Computed values

r2SCAN50 predicts that SrYF5 in #12 has a calculated band gap of 12.21 eV. mBJ gives Sc2TaNbO8 in Immm a calculated band gap of 3.19 eV.